bare NiAl(110), surface Ni atom (bonded to 6 Al and 4 Ni, and to Al of the adsorbate; 0.2 Å below the adsorbate-free surface's top heavy atom) beside intact adsorbed AlMe2Cl, coverage 1.08 per nm²
functional: PBEsol ΔSCF on r2SCAN+rVV10 geometries
remark: its lab check passed, but had no case like this
binding energy E$_b$ of the nickel 2p3/2 level with respect to the Fermi energy after calibration to one experimental line: 852.93 eV
ΔE$_B$(Ni 2p3/2) relative to the substrate line: 0.06 eV

bare NiSi(010), in the setting Pnma, whose b is the shortest axis, surface Ni atom (bonded to 4 Si, and to Cl of the adsorbate; 0.2 Å above the adsorbate-free surface's top heavy atom) beside intact adsorbed SiMe3Cl, coverage 0.89 per nm²
functional: PBEsol ΔSCF on r2SCAN+rVV10 geometries
remark: its lab check passed, but had no case like this; the thin slab distorts; the surface is metastable, as it has a lower form; its calibration, in a metal, may not carry over; at best metastable, as a reacted form is lower
binding energy E$_b$ of the nickel 2p3/2 level with respect to the Fermi energy after calibration to one experimental line: 852.82 eV